DFT-HSE06 gives Mg2Hg2Se3Te in P3m1 ((0001) plane strained biaxially by +1%) an atomic volume of 30 Å³/atom. DFT-HSE06 gives BaIrRhC2 in I-4m2 an atomic volume of 16 Å³/atom. DFT-HSE06 predicts that MnIr2 in Cmmm (+3.6% uniaxial strain along [010]) has an atomic volume of 14 Å³/atom. AM05 predicts that Ta2WRu in F-43m has an atomic volume of 16 Å³/atom.